Simulation summary

Crystal	Space group	Case	Method	Remark	Result
LiBa4Ta3O12	No. 229	-	DFT-PBEsol	doubtful	hole effective mass (harmonic mean over directions) 1.595 m₀
AuInS2	P42/m	-0.5% biaxial strain in the (001) plane	DFT-r2SCAN	doubtful: it relaxed to a cell whose proportions differ from the given one's by over 8%	hole effective mass (harmonic mean over directions) 1.110 m₀; energy difference ΔE with respect to the unstrained lattice 0.148 meV per atom; ⟨σ_∥⟩ (tension positive) -0.091 GPa